Task: estimate the r²SCAN+rVV10 result for a free-standing (001) film of 12 cation layers cut from polar orthorhombic (Pca21) Hf0.5Zr0.5O2 (polar axis c, Hf and Zr in alternate planes, with 1 × (OH⁻ added on the positive face and H⁺ added on the negative face) per 26 Å² cell) (remark: not checked against measurements).
Answer: surface stress along the cell's 5.04 Å edge (positive if tensile) 2.36 N/m, surface stress perpendicular to the cell's 5.04 Å edge (positive if tensile) -0.33 N/m and magnitude of the shear surface stress along the cell's 5.04 Å edge 2.49 N/m

Q: What does r²SCAN+rVV10 give for a slab model of the tetragonal HfO₂ (112) surface (P42/nmc, free-standing, 6 cation layers) (symmetry-restricted bare slab, Miller indices for a 3.6 × 3.6 × 5.2 Å cell) (remark: not checked against measurements; keeps its phase only while its symmetry is held)?
A: The surface stress along the cell's 5.04 Å edge (positive if tensile) is -2.59 N/m, the surface stress perpendicular to the cell's 5.04 Å edge (positive if tensile) is 5.56 N/m and the magnitude of the shear surface stress along the cell's 5.04 Å edge is 0.02 N/m.